Calculated properties

- SiGeO4 (space group #1), at a pressure of 2 GPa: MACE-MPA-0 (machine-learned potential) (remark: without LO-TO splitting) ω_max(Γ) 1079 cm⁻¹
- Al4P3As (space group #166): PBEsol (remark: without LO-TO splitting) ω_max(Γ) 358 cm⁻¹
- W5Mo4 (space group #139): r2SCAN (remark: without LO-TO splitting) ω_max(Γ) 257 cm⁻¹
- Ru5Ni (space group #187), at a pressure of 5 GPa: r2SCAN (remark: without LO-TO splitting) ω_max(Γ) 279 cm⁻¹
- ZnGaAlSe3Te (space group P1): PET-OMAD-S (machine-learned potential) (remark: without LO-TO splitting) ω_max(Γ) 353 cm⁻¹
- CaGa2Se4 (space group P-42m): LDA (remark: without LO-TO splitting) ω_max(Γ) 282 cm⁻¹
- SrMgCu2Zn2 (space group #164): PBEsol (remark: without LO-TO splitting) ω_max(Γ) 256 cm⁻¹
- CsSrInBr6 (space group #149), same cell size and shape as CsSrInCl6: PBEsol (remark: without LO-TO splitting) ω_max(Γ) 202 cm⁻¹
- TiSe3 (space group P21/m): LDA (remark: without LO-TO splitting) ω_max(Γ) 320 cm⁻¹
- Zr4Ta4AgAu3 (space group #107): MACE-MPA-0 (machine-learned potential) (remark: without LO-TO splitting) ω_max(Γ) 185 cm⁻¹
- Sn2CGe (space group P63mc), -1.2% biaxial strain in the (10-10) plane: PET-OMat-S (machine-learned potential) (remark: without LO-TO splitting) ω_max(Γ) 494 cm⁻¹
- AuBiTe2 (space group #166), same cell size and shape as InBiTe2: GAM (remark: without LO-TO splitting) ω_max(Γ) 76 cm⁻¹